Calculated properties

We ran r2SCAN+rVV10 on V_O defect in the interface region of a-HfO$_2$ on a-SiO$_2$ (0.8 Å into the amorphous SiO2 from interface 1, total charge 0, reaction: the O vacancy + H2 → 2 H on its cations) (remark: one path at one site in one model; the bonds that change differ from those named; may include a change elsewhere in the stack; not checked against measurements) and found that its E$_{IS}$ relative to neutral site + H$_2$(g) is -0.10 eV, its ΔE$_{TS}$ vs. neutral site + H$_2$(g) is 2.62 eV and its E$_{FS}$ relative to neutral site + H$_2$(g) is 0.71 eV.

We ran HSE on wurtzite AlN with 33.3% Lu on the cation sublattice (zero pressure, one Al$_{32}$Lu$_{16}$N$_{48}$ SQS) (remark: not checked against measurements) and found that its lattice constant a is 3.321 Å and its c-axis lattice constant is 5.118 Å.

When Zn$_{\mathrm{Si}}$ in β-Si$_3$N$_4$ (total magnetic moment 1 μB for q = -1 and 0 μB for q = -2) is calculated with r²SCAN (remark: from an extrapolated curve; such barriers missed their lab check, and real ones can be far lower), the ΔE$_b$ for hole capture, q = -2 (classical, from potential energy curves along the configuration coordinate) is 0.19 eV and the Marcus barrier for hole capture in charge state -2 is 0.07 eV.

When a C atom (in C5H11O2; bonded to H, 2 O and C) of reacted tBuCOOH (turned into C5H11O2 (with H from the slab, on Si)) on H-terminated Si$_{0.5}$Ge$_{0.5}$(100)-(2×1) (one H per dimer atom) (0.82 nm⁻² coverage) is calculated with r2SCAN+rVV10 (remark: one random arrangement of the alloy; other products may be lower), the C–H bond length is 1.10 Å, the shortest C-O bond distance is 1.40 Å, the distance from C to its farthest bonded O neighbor is 1.42 Å, the C–C bond length is 1.54 Å and the height above the topmost non-hydrogen atom of the adsorbate-free surface is 2.6 Å.

We ran GGA-PBEsol on wurtzite GaN with 33.3% In on the cation sublattice (film orientation (0001), +2% biaxial strain, Ga$_{32}$In$_{16}$N$_{48}$ simulation cell, one quasi-random structure) (remark: not checked against measurements) and found that its static dielectric constant perpendicular to c at fixed strain is 12.34 and its low-frequency dielectric constant for E ∥ c, clamped cell is 13.33.

When the gas-phase dissociative electron attachment e⁻ + Bi(OMe) → Bi + OCH3⁻ is calculated with CCSD(T)//ωB97X-D3(BJ) (remark: not checked against measurements), the thermodynamic threshold (T = 0 K) is 0.60 eV.

When SiCl$_3$I(ads) → SiCl$_2$I(ads) + Cl(ads) on Si-terminated PtSi(011) (axes b < a < c) is calculated with RPBE//rev-vdW-DF2 (remark: further bonds break past the saddle; the reactant is unbound in this method, so this means little), the activation energy (E$_a$) relative to the adsorbed reactant state is 0.61 eV.

We ran RPBE//rev-vdW-DF2 on the reaction RuHOF3* → RuOF3* + H* on Ru(0001) (remark: this method puts whole depositions too far uphill) and found that its ΔE$_r$ (each adsorbed species calculated separately) is -0.53 eV.

When Fe$_{\mathrm{Ti}}$ in anatase (TiO$_2$) (charge 0, spin 2, about D2d symmetry, nucleus: O with 3 Ti at 1.88 to 2.01 Å, 4.27 Å from the atom with the most spin, mean of 4 alike) is calculated with HSE, the ¹⁷O A-tensor eigenvalue of smallest magnitude is 0.03 MHz, the intermediate-magnitude principal value of the ¹⁷O hyperfine tensor is 0.27 MHz, the oxygen-17 hyperfine interaction tensor eigenvalue farthest from zero is -0.63 MHz and the core contribution to the ¹⁷O Fermi contact term is 0.05 MHz.

We ran r2SCAN+rVV10 on a free-standing (001) film of 2 cation layers cut from tetragonal (P42/nmc) Hf0.5Zr0.5O2 (indexed on a 3.6 × 3.6 × 5.2 Å cell, Hf and Zr in alternate planes, in-plane lattice relaxed, with areas as cut, bare, held to its symmetry) (remark: this method missed its lab check; keeps its phase only while its symmetry is held) and found that its interlayer relaxation between cation layers 1 and 2 relative to the bulk (numbered from the surface, averaged over both faces) is -7.3 %.

We ran r²SCAN on C on Si's site next to Cl on C's site in 4H-SiC [P63mc] (4H polytype, charge +3, Cs symmetry, local vibrational mode: the 3rd highest of 4, mostly of atoms other than the defect's C, in a phonon gap) and found that its E$_{kin}$(atom)/E$_{kin}$(mode) for one C at 1.54 Å from the defect C is 0.42 and its E$_{kin}$(atom)/E$_{kin}$(mode) for one C at 1.53 Å from the defect C is 0.27.

We ran harmonic transition-state theory on r2SCAN+rVV10//rev-vdW-DF2 on the reaction AlClF* → AlF* + Cl* on Al-terminated Al3Ta(110) (remark: the same calculation in rev-vdW-DF2 missed its lab check on barriers) and found that its 200 °C forward rate constant, log10(k/s⁻¹) is 3.0, its 300 °C forward rate constant, log10(k/s⁻¹) is 4.7, its 400 °C forward rate constant, log10(k/s⁻¹) is 5.8 and its base-10 logarithm of the per-site reverse rate constant in s⁻¹ at 300 °C and unit coverages is 10.6.

We ran r2SCAN ΔSCF on r2SCAN+rVV10 geometries on a surface O atom (bonded to 2 Hf, and to C of the adsorbate; 0.2 Å above the adsorbate-free surface's top heavy atom) beside intact adsorbed acetylacetone (enol) on clean (001) face of HfO$_2$ in the monoclinic phase (0.95 nm⁻² coverage) (remark: its lab check passed, but had no case like this; the surface is metastable, as it has a lower form; at best metastable, as a reacted form is lower; a bond of the surface opens) and found that its E$_B$(O 1s) (adsorbate-free surface E$_{vac}$ = 0, calibrated to one experimental line) is 537.02 eV, its O 1s BE shift from the substrate signal is 0.97 eV, its initial-state contribution to the substrate-referenced oxygen 1s binding-energy shift is 0.51 eV and its O 1s final-state shift vs. the substrate line is 0.46 eV.

We ran HSE06 ΔSCF on r2SCAN+rVV10 geometries on an N atom (in C6H19HfInN3O2; bonded to 2 C and Hf; one of 2 alike) of the adsorbed product of the step In-O-H* + Hf(NMe2)4 → In-O-Hf(NMe2)3* + HNMe2 (earlier: InMe3 binds at O-H and loses Me as CH4, then H2O replaces the grafted group's Me with OH, releasing CH4 (twice)) on silanol-terminated SiO$_2$ (α-cristobalite, (101) face) with 4.9 single ≡Si–OH sites per nm² (0.61 nm⁻² coverage) (remark: not checked against measurements; the product may have lower forms) and found that its N 1s CLS vs. the N site with one Hf and 2 C as bonded neighbours in gas-phase TDMAHf is 0.73 eV.

We ran ωB97M-V//ωB97X-D3(BJ) on the gas-phase DEA channel SiF$_3$(NCO) + e⁻ → SiF$_3$⁻ + NCO (remark: not checked against measurements) and found that its thermodynamic threshold (T = 0 K) is 2.98 eV.

When AlN:Mg,Ta (16.7 and 8.33 cat%, respectively), layered hexagonal structure with the layers fixed flat (zero pressure, one Al$_{36}$Mg$_8$Ta$_4$N$_{48}$ SQS) is calculated with HSE06 on r2SCAN+rVV10 geometries (remark: not checked against measurements), the energy difference from the wurtzite phase, E − E$_{wurtzite}$ is 122.6 meV per formula unit.

When an O atom (bonded to 1 In and 2 Zn; 3.30 Å from the defect) at an O vacancy (charge 0; the missing O was bonded to 3 In and 1 Ga; nearest metals In at 1.6 Å, In at 2.2 Å, In at 2.5 Å, Ga at 2.6 Å and Zn at 3.4 Å) in amorphous InGaZnO4 of low density (4.75 g/cm³) is calculated with HSE06 on r2SCAN geometries (remark: such values missed their lab check; a learned potential made the glass), the ¹⁷O C_Q is 5.15 MHz.

When a surface Mo atom (bonded to O and 10 Mo, and to F of the adsorbate; 1.1 Å below the adsorbate-free surface's top heavy atom) beside intact adsorbed HF on Mo(110)-(2×1) with 0.5 ML of O in threefold hollow sites (0.89 nm⁻² coverage) is calculated with RPBE ΔSCF on r2SCAN+rVV10 geometries (remark: its lab check passed, but had no case like this; at best metastable, as a reacted form is lower), the binding energy of the Mo 3d5/2 photoemission line (zero at the Fermi level, calibrated using one measured line) is 228.03 eV and the Mo 3d5/2 BE shift from the substrate signal is 0.13 eV.

We ran r2SCAN+rVV10 on a tetragonal BaTiO$_3$(001) thin film (space group P4mm) with platinum (001) top and bottom electrodes shorted together (monodomain ferroelectric of 16 cation planes, TiO$_2$ facing the bottom electrode and BaO the top, fcc Pt epitaxially strained to it, atomically sharp interfaces, up-polarized after the down state reversed spontaneously) (remark: not checked against measurements) and found that its zero-field polarization along the film normal for the mid-film geometry is 38.8 μC/cm², its electric displacement field (D) at the film midplane is 39.9 μC/cm², its mid-film ε$_⊥$ (vs. bulk clamped to the film's in-plane lattice) is 0.3 % and its mean out-of-plane polar cation–anion displacement δ$_z$ in the bulk crystal is 0.14 Å.

We ran r2SCAN+rVV10 on Pca2₁ HfO$_2$ with 12.5% Sc on cation sites and 6.25% F on anion sites (fully relaxed, one Hf$_{28}$Sc$_4$O$_{60}$F$_4$ SQS, lowest unconstrained polarization switching pathway found for 32 f.u.) and found that its volume per cation site (TS) is 32.93 Å³ and its computed E$_g$ (at the transition state) is 4.98 eV.

We ran rev-vdW-DF2 on an ordered monolayer of the amine C10H6F17N (R-NH2 → RNH2*, R = 1H,1H,2H,2H-perfluorodecyl) on bare α-Al$_2$O$_3$(0001) slab (2-molecule cell, 3.41 molecules/nm²) (remark: this kind of calculation missed its lab check; such tilts were far too large) and found that its average chain tilt angle with respect to the surface normal is 38 °.

When the Ca + Zr system (two neutral atoms in free space) (classical trajectories on the repulsive branch of the lowest potential curve found, at the stated c.m. energy) is calculated with scalar-relativistic r2SCAN (remark: not checked against measurements), the cross section for momentum transfer at an energy of 100 eV is 4.16 Å², the cross section for momentum transfer at an energy of 300 eV is 2.51 Å², the cross section for momentum transfer at an energy of 1000 eV is 1.29 Å² and the cross section for momentum transfer at an energy of 3000 eV is 0.620 Å².

When the reaction Hf(OiPr)4 → Hf(OiPr)3* + OiPr* (Hf(OiPr)4 = tetraisopropoxohafnium) at a full inhibitor layer of bis(dimethylamino)dimethylsilane (bound by SiMe2(NMe2)2 → SiC4H12N* + C2H6N*; 1.3 per nm²) on bare W(110) surface (1.48 nm² slab cell, gas phase at 10 Pa) is calculated with transition-state theory on rev-vdW-DF2//r2SCAN+rVV10 (remark: not checked against measurements; from a constrained structure, not a true saddle; the inhibitors move aside, over an unknown barrier; the product can fall back, so it assumes a further step that takes 1 s; with estimated vibrations), the log10 of the net turnover frequency in s⁻¹ at 150 °C, neglecting competing reactions is -26.7, the log10 of the net turnover frequency in s⁻¹ at 250 °C, neglecting competing reactions is -25.0 and the log10 of the net turnover frequency in s⁻¹ at 350 °C, neglecting competing reactions is -24.0.

We ran GGA-PBEsol on wurtzite Ga0.75Sc0.25N with In on 4.17% of the cation sites (stress-free, one quasi-random Ga34Sc12In2N48 cell, lowest unconstrained path found for polarization reversal in 48 formula units) (remark: not checked against measurements) and found that its switching barrier E$_b$ is 85.8 meV per formula unit.